Calculated properties

* AcCdAsO (P4/nmm): SevenNet-0 (machine-learned potential) V/N 22.3 A^3/atom
* NaLi₂Sc₆Nb₃N₁₂ (Fmm2, orthorhombic): r²SCAN+D3(BJ) V/N 11.0 A^3/atom
* TaTi3Mn8Al4 (Pm-3m): SevenNet-0 (machine-learned potential) V/N 13.3 A^3/atom
* CdHfN₂ (P3m1, trigonal): SevenNet-l3i5 (machine-learned potential) V/N 13.8 A^3/atom
* SnSi₃O₈ (Immm, orthorhombic): rigid-ion Morse (force field) V/N 9.3 A^3/atom
* In3Se (R-3m): r2SCAN meta-GGA V/N 26.8 A^3/atom
* TiNb₂Si₆ (C222, orthorhombic): r2SCAN meta-GGA V/N 14.4 A^3/atom
* TaTi₂Nb₁₂ (I4/m, tetragonal): HSE06 hybrid DFT V/N 17.7 A^3/atom
* hR24-WB₃: DFT (PBEsol) V/N 9.1 A^3/atom
* Zn3CoTe4O12 (P-1): r²SCAN+rVV10 V/N 12.0 A^3/atom
* ZrIrP (Pnma, orthorhombic): PET-OMat-S (machine-learned potential) V/N 15.6 A^3/atom
* Pb₂RuBiO₆ (P2₁/c, monoclinic): SevenNet-l3i5 (machine-learned potential) (remark: not the ground state) V/N 14.8 A^3/atom